Relaxed structures from a DFT study of these cases:
- a 2-atom Sn cluster on α-cristobalite SiO2(101) with 2.4 OSiMe3 and 2.4 OH per nm²
- a single Sn adatom on α-cristobalite SiO2(101) with 2.4 OSiMe3 and 2.4 OH per nm²
- a 3-atom Sn cluster on α-cristobalite SiO2(101) with 2.4 OSiMe3 and 2.4 OH per nm²
- a 4-atom Sn cluster on α-cristobalite SiO2(101) with 2.4 OSiMe3 and 2.4 OH per nm²
- a 5-atom Sn cluster on α-cristobalite SiO2(101) with 2.4 OSiMe3 and 2.4 OH per nm²
- a 6-atom Sn cluster on α-cristobalite SiO2(101) with 2.4 OSiMe3 and 2.4 OH per nm²

They can include metastable forms and reference structures, such as a clean host or a free molecule. Learned potentials proposed many of the starting structures, and made any amorphous part.

A slab (C12H48O64Si36Sn3), relaxed in rev-vdW-DF2 with the first 40 atoms held:
163
Lattice="12.8567 0 0 -2.0524 12.6918 0 0 0 30.6" pbc="T T F"
H 7.08 2.814 2
H 3.353 5.987 2
H -0.375 9.16 2
H 8.755 12.333 2
H 1.73 0.184 2.474
H 10.859 3.357 2.474
H 7.132 6.53 2.474
H 3.405 9.703 2.474
O 5.86 1.102 3.332
O 2.133 4.275 3.332
O 11.262 7.448 3.332
O 7.535 10.621 3.332
Si 6.589 2.542 3.355
Si 2.862 5.715 3.355
Si -0.866 8.888 3.355
Si 8.264 12.061 3.355
Si 2.254 0.294 3.843
O 9.266 0.518 3.774
Si 11.383 3.467 3.843
O 5.539 3.691 3.774
Si 7.656 6.64 3.843
O 1.812 6.864 3.774
Si 3.929 9.813 3.843
O 10.942 10.037 3.774
O 0 2.816 3.898
O 9.129 5.989 3.898
O 5.402 9.162 3.898
O 1.675 12.335 3.898
Si 5.232 0.017 4.345
O 2.383 1.84 4.29
Si 1.505 3.19 4.345
O 11.512 5.013 4.29
Si 10.634 6.363 4.345
O 7.785 8.186 4.29
Si 6.907 9.536 4.345
O 4.058 11.358 4.29
O 7.806 2.577 4.414
O 4.078 5.75 4.414
O 0.351 8.923 4.414
O 9.48 12.096 4.414
Si 9.105 1.718 4.852
O 10.418 2.671 4.893
Si 5.379 4.889 4.864
O 6.689 5.848 4.892
Si 1.648 8.064 4.859
O 2.965 9.016 4.893
Si 10.779 11.23 4.874
O -0.767 12.192 4.893
O 5.272 0.64 5.848
O 10.667 7.018 5.838
O 1.528 3.805 5.864
O 6.934 10.159 5.859
O 8.87 1.097 6.328
O 1.409 7.471 6.349
O 5.185 4.275 6.354
O 10.588 10.614 6.368
O 9.623 5.061 7.221
Si 4.832 0.196 7.346
O 0.492 1.881 7.327
Si 10.241 6.563 7.338
O 5.861 8.222 7.267
O 2.117 11.402 7.278
Si 1.122 3.379 7.383
Si 6.493 9.718 7.362
O 11.113 0.515 7.651
O 3.631 6.876 7.666
Si 9.617 1.131 7.766
O 7.401 3.733 7.764
Si 5.884 4.307 7.823
Si 2.14 7.503 7.799
O -0.099 10.04 7.83
O 3.703 1.216 7.914
O 9.103 7.553 7.946
Si -1.611 10.638 7.861
O 0.001 4.387 8.001
O 5.368 10.729 7.967
O 6.11 0.271 8.342
Si 12.561 0.857 8.319
O 9.751 2.653 8.334
Si 8.914 4.045 8.28
O 11.53 6.633 8.322
Si 5.097 7.207 8.288
O 2.411 3.454 8.372
O 5.95 5.828 8.413
O 2.257 9.013 8.406
O 7.752 9.769 8.384
Si 1.404 10.4 8.351
O -1.508 12.164 8.429
O 8.742 0.235 8.783
O 5.017 3.371 8.819
O 1.282 6.595 8.824
Si 3.636 2.513 8.896
Si -0.099 5.74 8.907
Si 8.974 8.848 8.936
O 10.342 9.73 8.859
Si 5.307 12.075 8.891
O 12.432 1.446 9.839
O 8.988 4.638 9.797
O 5.007 7.814 9.802
H 4.556 8.668 9.917
O 1.434 11.016 9.866
H 12.023 2.321 9.953
H 8.472 5.435 10.002
H 1.147 11.937 10
O 3.412 2.003 10.416
O 8.699 8.357 10.447
O -0.341 5.389 10.466
O 5.113 11.72 10.455
H 7.803 2.168 10.674
H -0.08 8.527 10.679
H 6.075 1.86 10.964
H 3.717 5.099 10.97
H 11.054 8.163 10.968
H 6.734 5.981 11.109
H 9.922 0.261 11.336
H 6.274 9.842 11.343
C 7.08 1.76 11.397
H 0.898 3.62 11.432
C -0.796 8.09 11.394
H 5.18 4.237 11.503
C 4.127 4.437 11.75
H 2.162 6.814 11.722
Si 5.451 12.674 11.811
Si 3.213 2.81 11.888
Si -0.275 6.348 11.852
Si 7.924 8.036 11.902
H 8.219 5.523 12.024
C 7.39 6.243 11.955
H 0.909 1.975 12.113
C 1.378 2.968 12.174
H 5.509 8.5 12.218
C 6.418 9.115 12.152
Sn -1.718 11.507 12.165
C 7.284 12.608 12.202
H 7.134 2.394 12.297
H -0.762 8.706 12.317
C 1.463 6.505 12.515
H 7.633 11.603 12.474
H 4.105 4.99 12.701
H 10.427 5.414 12.681
H 6.781 6.112 12.866
H 3.344 11.898 12.853
H 9.565 0.588 13.046
H 1.844 5.584 12.973
C 11.453 5.493 13.07
H 6.52 9.672 13.095
H 3.611 0.748 13.231
H 5.053 1.801 13.246
H 1.17 3.365 13.18
C 4.393 11.964 13.177
C 3.957 1.792 13.261
H 11.817 4.47 13.252
H 1.47 7.293 13.287
H 10.02 7.766 13.279
C 9.099 8.359 13.318
H 9.382 9.422 13.385
H 4.724 10.951 13.443
H 11.42 6.016 14.038
H 4.429 12.584 14.086
H 3.629 2.208 14.229
H 8.579 8.11 14.26
Sn 0.324 10.152 14.583
Sn -1.315 12.284 14.743

A slab (C12H48O64Si36Sn4), relaxed in r2SCAN+rVV10 with the first 40 atoms held:
164
Lattice="12.8567 0 0 -2.0524 12.6918 0 0 0 30.6" pbc="T T F"
H 7.08 2.814 2
H 3.353 5.987 2
H -0.375 9.16 2
H 8.755 12.333 2
H 1.73 0.184 2.474
H 10.859 3.357 2.474
H 7.132 6.53 2.474
H 3.405 9.703 2.474
O 5.86 1.102 3.332
O 2.133 4.275 3.332
O 11.262 7.448 3.332
O 7.535 10.621 3.332
Si 6.589 2.542 3.355
Si 2.862 5.715 3.355
Si -0.866 8.888 3.355
Si 8.264 12.061 3.355
Si 2.254 0.294 3.843
O 9.266 0.518 3.774
Si 11.383 3.467 3.843
O 5.539 3.691 3.774
Si 7.656 6.64 3.843
O 1.812 6.864 3.774
Si 3.929 9.813 3.843
O 10.942 10.037 3.774
O 0 2.816 3.898
O 9.129 5.989 3.898
O 5.402 9.162 3.898
O 1.675 12.335 3.898
Si 5.232 0.017 4.345
O 2.383 1.84 4.29
Si 1.505 3.19 4.345
O 11.512 5.013 4.29
Si 10.634 6.363 4.345
O 7.785 8.186 4.29
Si 6.907 9.536 4.345
O 4.058 11.358 4.29
O 7.806 2.577 4.414
O 4.078 5.75 4.414
O 0.351 8.923 4.414
O 9.48 12.096 4.414
Si 9.103 1.722 4.836
Si 5.377 4.891 4.849
Si 1.648 8.069 4.841
O 10.41 2.671 4.867
O 6.681 5.845 4.867
O 2.957 9.016 4.867
Si 10.778 11.235 4.854
O -0.774 12.191 4.867
O 5.278 0.64 5.834
O 1.526 3.804 5.848
O 10.673 7.001 5.829
O 6.939 10.155 5.844
O 8.879 1.12 6.31
O 5.186 4.295 6.338
O 1.431 7.486 6.326
O 10.588 10.64 6.345
O 9.607 5.082 7.236
Si 4.845 0.204 7.325
O 0.489 1.899 7.306
Si 10.248 6.564 7.323
O 5.879 8.24 7.268
Si 6.513 9.725 7.341
O 2.125 11.424 7.253
Si 1.125 3.383 7.357
O 11.101 0.572 7.639
Si 9.606 1.163 7.747
O 7.376 3.768 7.749
O 3.637 6.938 7.673
Si 5.866 4.331 7.805
Si 2.141 7.533 7.774
O -0.104 10.102 7.785
Si -1.614 10.675 7.827
O 3.74 1.236 7.888
O 9.14 7.583 7.902
O 5.403 10.741 7.934
O 0.024 4.397 7.972
O 6.123 0.257 8.307
Si 12.551 0.885 8.289
O 9.705 2.677 8.315
O 2.415 3.447 8.328
Si 8.881 4.065 8.267
O 11.537 6.617 8.29
Si 5.106 7.235 8.274
O 7.779 9.778 8.338
Si 1.394 10.429 8.306
O 5.923 5.845 8.386
O 2.22 9.038 8.368
O -1.541 12.19 8.398
O 8.736 0.255 8.745
O 4.997 3.404 8.796
O 1.283 6.609 8.77
O 10.355 9.758 8.814
Si 5.323 12.079 8.846
Si 3.638 2.529 8.855
Si -0.082 5.748 8.859
Si 9.004 8.872 8.878
O 12.435 1.482 9.793
O 8.93 4.65 9.779
O 5.047 7.833 9.782
O 1.423 11.053 9.804
H 12.05 2.356 9.909
H 4.661 8.705 9.914
H 1.057 11.933 9.94
H 8.414 5.434 9.984
O 3.383 2.011 10.356
O -0.306 5.397 10.412
O 8.73 8.367 10.372
O 5.134 11.699 10.395
H 0.023 8.498 10.546
H 7.61 2.141 10.657
H 11.167 8.194 10.843
H 5.917 1.726 10.939
H 3.855 4.959 11.196
H 6.795 6.089 11.217
C -0.694 8.114 11.277
H 6.39 9.906 11.309
H 9.833 0.404 11.361
C 6.918 1.682 11.369
H 0.893 3.601 11.415
H 2.213 6.766 11.664
H 5.211 4.005 11.803
Si -0.226 6.381 11.76
Si 5.391 12.628 11.762
Si 3.15 2.661 11.873
Si 8.043 8.126 11.859
H 0.816 1.948 12.026
C 4.153 4.232 11.957
H 8.308 5.609 12.036
C 7.505 6.348 12.01
C 1.329 2.906 12.133
H -0.65 8.779 12.142
C 6.533 9.181 12.11
H 5.636 8.563 12.161
C 7.204 12.681 12.191
H 6.929 2.306 12.269
C 1.505 6.458 12.437
H 7.627 11.709 12.444
H 10.468 5.512 12.601
H 3.326 11.736 12.753
H 4.047 4.721 12.93
H 1.845 5.513 12.855
H 3.302 0.451 12.965
C 11.487 5.571 12.989
H 6.954 6.248 12.95
H 9.632 9.606 13.028
H 6.618 9.73 13.049
H 9.401 0.647 13.054
C 3.738 1.438 13.14
H 1.134 3.282 13.141
C 4.36 11.832 13.087
H 4.821 1.333 13.16
H 11.838 4.549 13.163
H 1.541 7.208 13.232
H 10.168 7.93 13.16
C 9.292 8.575 13.162
H 4.729 10.831 13.31
H 11.465 6.091 13.949
H 4.365 12.409 14.015
H 3.421 1.763 14.136
H 8.825 8.505 14.149
Sn 7.433 2.601 15.428
Sn 10.165 3.288 15.616
Sn 5.563 4.681 15.718
Sn 8.297 5.396 15.895

A slab (C12H48O64Si36Sn4), relaxed in r2SCAN+rVV10 with the first 40 atoms held:
164
Lattice="12.8567 0 0 -2.0524 12.6918 0 0 0 30.6" pbc="T T F"
H 7.08 2.814 2
H 3.353 5.987 2
H -0.375 9.16 2
H 8.755 12.333 2
H 1.73 0.184 2.474
H 10.859 3.357 2.474
H 7.132 6.53 2.474
H 3.405 9.703 2.474
O 5.86 1.102 3.332
O 2.133 4.275 3.332
O 11.262 7.448 3.332
O 7.535 10.621 3.332
Si 6.589 2.542 3.355
Si 2.862 5.715 3.355
Si -0.866 8.888 3.355
Si 8.264 12.061 3.355
Si 2.254 0.294 3.843
O 9.266 0.518 3.774
Si 11.383 3.467 3.843
O 5.539 3.691 3.774
Si 7.656 6.64 3.843
O 1.812 6.864 3.774
Si 3.929 9.813 3.843
O 10.942 10.037 3.774
O 0 2.816 3.898
O 9.129 5.989 3.898
O 5.402 9.162 3.898
O 1.675 12.335 3.898
Si 5.232 0.017 4.345
O 2.383 1.84 4.29
Si 1.505 3.19 4.345
O 11.512 5.013 4.29
Si 10.634 6.363 4.345
O 7.785 8.186 4.29
Si 6.907 9.536 4.345
O 4.058 11.358 4.29
O 7.806 2.577 4.414
O 4.078 5.75 4.414
O 0.351 8.923 4.414
O 9.48 12.096 4.414
Si 9.104 1.724 4.832
Si 5.376 4.892 4.847
Si 1.648 8.067 4.844
O 10.412 2.671 4.867
O 6.681 5.845 4.867
O 2.956 9.016 4.868
Si 10.777 11.235 4.854
O -0.773 12.188 4.867
O 5.277 0.635 5.836
O 1.564 3.806 5.841
O 10.686 6.999 5.832
O 6.906 10.143 5.854
O 8.876 1.13 6.307
O 5.179 4.293 6.333
O 1.432 7.483 6.332
O 10.575 10.643 6.344
O 9.584 5.074 7.191
Si 4.851 0.196 7.328
O 0.524 1.869 7.26
Si 1.144 3.36 7.335
Si 10.242 6.548 7.317
O 5.848 8.246 7.311
O 2.149 11.406 7.261
Si 6.498 9.725 7.365
O 11.111 0.595 7.614
Si 9.617 1.18 7.734
O 7.367 3.755 7.742
O 3.613 6.93 7.723
Si 5.86 4.328 7.799
Si 2.113 7.516 7.795
O -0.11 10.111 7.757
Si -1.623 10.672 7.823
O 3.738 1.221 7.889
O 0.019 4.371 7.9
O 9.14 7.573 7.899
O 5.411 10.745 8
Si 8.87 4.073 8.245
O 6.13 0.265 8.307
Si 12.564 0.892 8.262
O 9.706 2.692 8.314
O 2.406 3.427 8.339
O 11.512 6.56 8.313
Si 5.089 7.224 8.312
O 7.788 9.771 8.333
Si 1.381 10.424 8.299
O 5.926 5.841 8.376
O 2.182 9.022 8.395
O -1.556 12.183 8.407
O 8.756 0.263 8.728
O 4.991 3.399 8.787
Si -0.096 5.681 8.843
O 1.245 6.584 8.779
O 10.364 9.74 8.811
Si 3.639 2.514 8.857
Si 9.006 8.86 8.876
Si 5.334 12.11 8.87
O 12.457 1.528 9.749
O 8.922 4.701 9.741
H 12.104 2.419 9.846
O 5.055 7.784 9.832
O 1.386 11.063 9.794
H 8.35 5.449 9.94
H 0.989 11.93 9.93
H 4.44 8.486 10.08
O 3.404 1.997 10.36
O -0.303 5.203 10.364
O 8.738 8.357 10.371
H 7.713 2.327 10.462
O 5.167 11.85 10.451
H -0.072 8.212 10.698
H 11.045 7.941 10.794
H 6.072 1.915 10.959
H 10.028 0.749 11.055
H 3.439 5.025 11.052
H 6.629 6.193 11.094
H 6.278 9.812 11.153
C 7.117 1.903 11.273
C -0.874 7.817 11.333
H 0.768 3.293 11.538
H 4.967 4.298 11.553
Si 7.7 0.182 11.688
C 3.907 4.385 11.806
Si -0.495 6.054 11.786
Si 7.995 8.13 11.836
C 9.555 0.208 11.876
Si 3.151 2.683 11.86
C 7.309 6.399 11.926
H 7.946 11.903 11.911
H 0.957 1.614 12.036
H 8.071 5.621 11.982
H 7.225 2.574 12.13
H 10.135 5.057 12.121
C 6.619 9.353 12.08
C 1.327 2.629 12.199
H 1.904 6.519 12.184
H -0.916 8.45 12.222
Sn 2.618 9.442 12.347
H 5.761 8.856 12.541
C 11.047 5.128 12.715
H 9.82 0.721 12.805
H 3.835 4.897 12.768
C 1.083 6.092 12.77
H 6.709 6.319 12.837
H 6.941 10.148 12.753
H 11.4 4.108 12.893
H 3.771 0.578 12.965
C 4.002 1.634 13.136
H 5.084 1.75 13.133
H 1.405 5.116 13.127
H 9.72 9.378 13.092
H 3.745 12.175 13.099
H 1.108 2.903 13.233
C 9.229 8.407 13.201
C 4.828 12.229 13.229
H 9.999 7.64 13.253
H 5.189 11.233 13.49
H 0.928 6.734 13.643
H 10.807 5.57 13.684
Sn 0.528 10.653 13.859
H 7.062 0.191 14.086
H 3.637 1.886 14.135
H 8.697 8.413 14.157
Sn 2.739 9.177 15.179
Sn 0.635 10.283 16.649

A slab (C12H48O64Si36Sn4), relaxed in r2SCAN+rVV10 with the first 40 atoms held:
164
Lattice="12.8567 0 0 -2.0524 12.6918 0 0 0 30.6" pbc="T T F"
H 7.08 2.814 2
H 3.353 5.987 2
H -0.375 9.16 2
H 8.755 12.333 2
H 1.73 0.184 2.474
H 10.859 3.357 2.474
H 7.132 6.53 2.474
H 3.405 9.703 2.474
O 5.86 1.102 3.332
O 2.133 4.275 3.332
O 11.262 7.448 3.332
O 7.535 10.621 3.332
Si 6.589 2.542 3.355
Si 2.862 5.715 3.355
Si -0.866 8.888 3.355
Si 8.264 12.061 3.355
Si 2.254 0.294 3.843
O 9.266 0.518 3.774
Si 11.383 3.467 3.843
O 5.539 3.691 3.774
Si 7.656 6.64 3.843
O 1.812 6.864 3.774
Si 3.929 9.813 3.843
O 10.942 10.037 3.774
O 0 2.816 3.898
O 9.129 5.989 3.898
O 5.402 9.162 3.898
O 1.675 12.335 3.898
Si 5.232 0.017 4.345
O 2.383 1.84 4.29
Si 1.505 3.19 4.345
O 11.512 5.013 4.29
Si 10.634 6.363 4.345
O 7.785 8.186 4.29
Si 6.907 9.536 4.345
O 4.058 11.358 4.29
O 7.806 2.577 4.414
O 4.078 5.75 4.414
O 0.351 8.923 4.414
O 9.48 12.096 4.414
Si 9.104 1.724 4.832
Si 5.376 4.892 4.847
Si 1.648 8.067 4.844
O 10.412 2.671 4.866
O 6.681 5.845 4.867
O 2.956 9.016 4.867
Si 10.777 11.235 4.854
O -0.773 12.188 4.867
O 5.276 0.634 5.836
O 1.562 3.803 5.842
O 10.687 7 5.831
O 6.908 10.144 5.853
O 8.876 1.131 6.307
O 5.179 4.294 6.334
O 1.432 7.484 6.332
O 10.575 10.643 6.344
O 9.591 5.071 7.187
Si 4.853 0.195 7.329
O 0.53 1.866 7.267
Si 1.146 3.358 7.337
Si 10.245 6.546 7.316
O 5.85 8.245 7.306
O 2.151 11.405 7.263
Si 6.5 9.724 7.363
O 11.113 0.597 7.611
Si 9.617 1.18 7.735
O 7.371 3.759 7.739
O 3.615 6.931 7.719
Si 5.862 4.328 7.798
Si 2.114 7.515 7.795
O -0.109 10.111 7.757
Si -1.623 10.669 7.824
O 3.74 1.218 7.894
O 0.021 4.367 7.906
O 9.14 7.566 7.899
O 5.413 10.742 7.999
Si 8.874 4.074 8.243
O 6.134 0.265 8.305
Si 12.564 0.889 8.265
O 9.705 2.69 8.317
O 2.412 3.427 8.338
O 11.515 6.559 8.311
Si 5.09 7.225 8.308
O 7.789 9.767 8.33
Si 1.382 10.423 8.3
O 5.925 5.841 8.378
O 2.183 9.02 8.396
O -1.56 12.179 8.41
O 8.76 0.26 8.729
O 4.997 3.396 8.786
Si -0.094 5.68 8.844
O 1.249 6.58 8.778
O 10.364 9.733 8.81
Si 3.644 2.513 8.859
Si 9.006 8.855 8.875
Si 5.337 12.108 8.869
O 8.927 4.706 9.738
O 12.452 1.522 9.753
O 5.056 7.789 9.827
O 1.386 11.061 9.796
H 12.095 2.411 9.851
H 8.377 5.473 9.926
H 0.987 11.927 9.933
H 4.472 8.521 10.06
O 3.409 2.002 10.364
O -0.302 5.208 10.366
O 8.73 8.349 10.369
O 5.167 11.843 10.448
H 7.785 2.322 10.504
H -0.081 8.217 10.677
H 11.038 7.944 10.792
H 6.118 1.93 10.93
H 3.438 5.04 11.022
H 10.05 0.579 11.062
H 6.644 6.174 11.117
H 6.351 9.885 11.167
C 7.15 1.896 11.284
C -0.876 7.825 11.322
H 0.771 3.312 11.536
H 4.967 4.32 11.53
Si 7.691 0.161 11.699
C 3.907 4.409 11.782
Si -0.492 6.066 11.785
Si 7.992 8.126 11.837
C 9.54 0.151 11.927
Si 3.156 2.705 11.856
C 7.328 6.388 11.943
H 0.964 1.631 12.027
H 8.095 5.615 11.995
H 10.147 5.052 12.121
C 6.589 9.323 12.069
H 7.896 11.845 12.094
C 1.331 2.647 12.194
H 7.234 2.554 12.154
H 1.908 6.533 12.175
H -0.911 8.465 12.207
H 5.687 8.787 12.371
Sn 2.569 9.474 12.391
H 3.834 4.93 12.739
C 11.053 5.144 12.722
H 9.799 0.764 12.796
C 1.088 6.111 12.765
H 11.415 4.132 12.923
H 6.735 6.31 12.859
H 6.833 10.036 12.858
H 3.75 0.625 13.02
C 4.01 1.68 13.146
H 5.095 1.769 13.113
H 1.41 5.137 13.128
H 9.702 9.415 13.078
H 3.692 12.186 13.061
H 1.111 2.916 13.23
H 10.013 7.684 13.244
C 9.229 8.437 13.194
C 4.773 12.207 13.214
H 5.104 11.197 13.46
H 0.935 6.758 13.634
H 10.8 5.603 13.679
Sn 0.441 10.716 13.825
H 7.006 0.145 14.09
H 3.676 1.976 14.144
H 8.703 8.436 14.153
Sn 2.596 9.239 15.23
Sn 0.454 10.377 16.62

A slab (C12H48O64Si36Sn4), relaxed in r2SCAN+rVV10 with the first 40 atoms held:
164
Lattice="12.8567 0 0 -2.0524 12.6918 0 0 0 30.6" pbc="T T F"
H 7.08 2.814 2
H 3.353 5.987 2
H -0.375 9.16 2
H 8.755 12.333 2
H 1.73 0.184 2.474
H 10.859 3.357 2.474
H 7.132 6.53 2.474
H 3.405 9.703 2.474
O 5.86 1.102 3.332
O 2.133 4.275 3.332
O 11.262 7.448 3.332
O 7.535 10.621 3.332
Si 6.589 2.542 3.355
Si 2.862 5.715 3.355
Si -0.866 8.888 3.355
Si 8.264 12.061 3.355
Si 2.254 0.294 3.843
O 9.266 0.518 3.774
Si 11.383 3.467 3.843
O 5.539 3.691 3.774
Si 7.656 6.64 3.843
O 1.812 6.864 3.774
Si 3.929 9.813 3.843
O 10.942 10.037 3.774
O 0 2.816 3.898
O 9.129 5.989 3.898
O 5.402 9.162 3.898
O 1.675 12.335 3.898
Si 5.232 0.017 4.345
O 2.383 1.84 4.29
Si 1.505 3.19 4.345
O 11.512 5.013 4.29
Si 10.634 6.363 4.345
O 7.785 8.186 4.29
Si 6.907 9.536 4.345
O 4.058 11.358 4.29
O 7.806 2.577 4.414
O 4.078 5.75 4.414
O 0.351 8.923 4.414
O 9.48 12.096 4.414
Si 9.103 1.722 4.835
Si 5.377 4.891 4.849
Si 1.649 8.069 4.84
O 10.41 2.671 4.867
O 6.681 5.845 4.867
O 2.957 9.016 4.866
Si 10.778 11.235 4.855
O -0.774 12.191 4.866
O 5.277 0.638 5.835
O 1.527 3.804 5.849
O 10.673 7.001 5.829
O 6.937 10.155 5.844
O 8.879 1.12 6.31
O 5.186 4.295 6.337
O 1.432 7.485 6.326
O 10.588 10.64 6.345
O 9.607 5.078 7.23
Si 4.843 0.201 7.325
O 0.491 1.895 7.304
Si 10.247 6.561 7.321
O 5.877 8.238 7.266
Si 6.511 9.723 7.341
O 2.124 11.42 7.252
Si 1.125 3.38 7.357
O 11.101 0.573 7.638
Si 9.606 1.162 7.746
O 7.377 3.768 7.747
O 3.636 6.937 7.674
Si 5.867 4.33 7.804
Si 2.14 7.531 7.774
O -0.105 10.1 7.785
Si -1.614 10.673 7.827
O 3.739 1.234 7.887
O 9.139 7.579 7.903
O 5.402 10.738 7.937
O 0.023 4.393 7.971
O 6.122 0.254 8.306
Si 12.551 0.884 8.288
O 9.703 2.675 8.317
O 2.414 3.444 8.328
Si 8.881 4.064 8.265
O 11.536 6.612 8.289
Si 5.106 7.234 8.275
O 7.777 9.773 8.338
Si 1.393 10.427 8.306
O 5.922 5.843 8.385
O 2.218 9.036 8.368
O -1.544 12.187 8.4
O 8.736 0.251 8.742
O 4.997 3.401 8.793
O 1.281 6.606 8.769
O 10.353 9.755 8.812
Si 5.322 12.078 8.846
Si 3.638 2.526 8.854
Si -0.083 5.744 8.858
Si 9.002 8.868 8.878
O 12.436 1.483 9.791
O 8.932 4.654 9.775
O 5.049 7.833 9.782
O 1.423 11.051 9.804
H 12.049 2.356 9.906
H 4.661 8.704 9.914
H 1.06 11.932 9.941
H 8.424 5.446 9.975
O 3.387 2.009 10.355
O -0.308 5.393 10.411
O 8.728 8.365 10.372
O 5.135 11.704 10.396
H 0.004 8.492 10.536
H 7.629 2.154 10.652
H 11.152 8.181 10.848
H 5.936 1.732 10.932
H 3.856 4.958 11.16
H 6.788 6.084 11.212
H 9.848 0.418 11.328
C -0.706 8.107 11.274
H 6.383 9.898 11.299
C 6.938 1.692 11.363
H 0.897 3.603 11.423
H 2.211 6.766 11.659
H 5.214 4.019 11.784
Si -0.226 6.378 11.758
Si 5.412 12.638 11.757
Si 3.16 2.668 11.87
C 4.155 4.245 11.933
Si 8.038 8.121 11.858
H 0.828 1.945 12.02
H 8.298 5.605 12.035
C 7.496 6.344 12.006
C 1.338 2.904 12.135
H -0.658 8.775 12.137
C 6.533 9.184 12.108
H 5.635 8.568 12.179
C 7.232 12.682 12.161
H 6.945 2.314 12.264
C 1.504 6.46 12.433
H 7.655 11.703 12.387
H 10.47 5.502 12.614
H 3.356 11.752 12.771
H 4.046 4.748 12.898
H 1.845 5.516 12.854
H 6.943 6.247 12.946
H 3.335 0.465 12.972
H 9.446 0.631 13.033
C 11.492 5.566 12.991
H 9.63 9.59 13.04
H 6.63 9.746 13.038
C 3.761 1.457 13.143
H 1.144 3.271 13.146
C 4.391 11.857 13.099
H 4.845 1.363 13.162
H 11.85 4.546 13.164
H 1.54 7.213 13.226
H 10.16 7.911 13.16
C 9.286 8.56 13.165
H 4.765 10.862 13.339
H 11.479 6.092 13.948
H 4.399 12.451 14.016
H 3.439 1.782 14.136
H 8.817 8.483 14.15
Sn 7.76 2.589 15.396
Sn 5.658 4.442 15.64
Sn 10.383 3.562 15.788
Sn 8.281 5.448 15.965
